Q: What does DFT-r2SCAN give for Ag5Br2F3 (C2/m)?
A: The electron density of states mass is 0.29 m_e, the effective density of conduction states at 300 K is 3.9e+18 per cm³, the distance to the next conduction band is 3.20 eV, the hole mass is 1.3 m_e, the hole density of states mass is 2.9 m_e and the effective density of valence states at 300 K is 1.2e+20 per cm³.

Q: What does DFT-r2SCAN give for La2Zr2O7 (Cmc21)?
A: The electron density of states mass is 2.1 m_e, the effective density of conduction states at 300 K is 7.6e+19 per cm³, the distance to the next conduction band is 0.29 eV, the hole mass is 6.5 m_e, the hole density of states mass is 12 m_e and the effective density of valence states at 300 K is 1e+21 per cm³.

Task: estimate the r²SCAN+rVV10 result for K5CaTaP4 (Cc).
Answer: electron density of states mass 3.6 m_e, effective density of conduction states at 300 K 1.7e+20 per cm³, distance to the next conduction band 0.28 eV, hole mass 5.3 m_e, hole density of states mass 6.6 m_e and effective density of valence states at 300 K 4.3e+20 per cm³

Q: What does r²SCAN+U give for manganese(III) fluoride (C2/c)?
A: The electron density of states mass is 1.6 m_e, the effective density of conduction states at 300 K is 5.2e+19 per cm³, the distance to the next conduction band of its spin is 1.52 eV, the distance to the conduction bottom of the other spin is 2.69 eV, the hole mass is 2.6 m_e and the hole density of states mass is 3.4 m_e.

Q: What does DFT-r2SCAN give for Ca3SbBO3 (P6_3/mmc)?
A: The electron density of states mass is 1.8 m_e, the effective density of conduction states at 300 K is 6.3e+19 per cm³, the distance to the next conduction band is 0.03 eV, the hole mass is 1.6 m_e, the hole density of states mass is 2.5 m_e and the effective density of valence states at 300 K is 1e+20 per cm³.

Q: What does r²SCAN+rVV10 give for RbSrVS4 (P2_1/m)?
A: The electron density of states mass is 2.1 m_e, the effective density of conduction states at 300 K is 7.8e+19 per cm³, the distance to the next conduction band is 0.17 eV, the hole mass is 1.3 m_e, the hole density of states mass is 4.0 m_e and the effective density of valence states at 300 K is 2e+20 per cm³.

Task: estimate the r²SCAN+rVV10 result for Cs2Cu2ThTe4 (C2/m).
Answer: electron density of states mass 0.77 m_e, effective density of conduction states at 300 K 1.7e+19 per cm³, distance to the next conduction band 0.97 eV, hole mass 0.74 m_e, hole density of states mass 2.0 m_e and effective density of valence states at 300 K 7.1e+19 per cm³

Q: What does r²SCAN+U give for In3VO6 (R-3)?
A: The electron density of states mass is 0.18 m_e, the effective density of conduction states at 300 K is 1.9e+18 per cm³, the distance to the next conduction band of its spin is 1.10 eV, the distance to the conduction bottom of the other spin is 0.10 eV, the hole mass is 3.3 m_e and the hole density of states mass is 4.0 m_e.

Q: What does r²SCAN+rVV10 give for KRaTaS4 (P2_1/m)?
A: The electron density of states mass is 1.6 m_e, the effective density of conduction states at 300 K is 5.1e+19 per cm³, the distance to the next conduction band is 0.32 eV, the hole mass is 1.6 m_e, the hole density of states mass is 3.8 m_e and the effective density of valence states at 300 K is 1.9e+20 per cm³.

Task: estimate the DFT-r2SCAN result for Fr2NaAlF6 (R-3m).
Answer: electron density of states mass 0.41 m_e, effective density of conduction states at 300 K 6.5e+18 per cm³, distance to the next conduction band 1.64 eV, hole mass 14 m_e, hole density of states mass 18 m_e and effective density of valence states at 300 K 1.9e+21 per cm³

Task: estimate the r²SCAN+U result for Ca2MnO4 (Pbam).
Answer: electron density of states mass 3.6 m_e, effective density of conduction states at 300 K 1.7e+20 per cm³, distance to the next conduction band of its spin 1.28 eV, hole mass 2.8 m_e, hole density of states mass 3.6 m_e and effective density of valence states at 300 K 1.7e+20 per cm³

Q: What does r²SCAN+rVV10 give for Na3TbBi2Se6 (C2/m)?
A: The electron density of states mass is 1.2 m_e, the effective density of conduction states at 300 K is 3.3e+19 per cm³, the distance to the next conduction band is 0.67 eV, the hole mass is 0.57 m_e, the hole density of states mass is 1.0 m_e and the effective density of valence states at 300 K is 2.5e+19 per cm³.

Q: What does r²SCAN+rVV10 give for C6H2Cl4 (P21/c)?
A: The electron density of states mass is 3.0 m_e, the effective density of conduction states at 300 K is 1.3e+20 per cm³, the distance to the next conduction band is 0.02 eV, the hole mass is 4.9 m_e, the hole density of states mass is 8.7 m_e and the effective density of valence states at 300 K is 6.4e+20 per cm³.

Q: What does r²SCAN+U give for Mg2FeO2(BO3) (Pbam)?
A: The electron density of states mass is 6.2 m_e, the effective density of conduction states at 300 K is 3.9e+20 per cm³, the distance to the next conduction band of its spin is 0.00 eV, the hole mass is 2.0 m_e, the hole density of states mass is 4.9 m_e and the effective density of valence states at 300 K is 2.7e+20 per cm³.

Q: What does r²SCAN+rVV10 give for Sr2PbSnSe4 (P2/m)?
A: The electron density of states mass is 0.29 m_e, the effective density of conduction states at 300 K is 3.8e+18 per cm³, the distance to the next conduction band is 0.83 eV, the hole mass is 0.43 m_e, the hole density of states mass is 0.40 m_e and the effective density of valence states at 300 K is 6.2e+18 per cm³.

Task: estimate the DFT-r2SCAN result for Sc3SbO7 (C222_1).
Answer: electron density of states mass 3.2 m_e, effective density of conduction states at 300 K 1.5e+20 per cm³, distance to the next conduction band 0.21 eV, hole mass 1.6 m_e, hole density of states mass 1.8 m_e and effective density of valence states at 300 K 6e+19 per cm³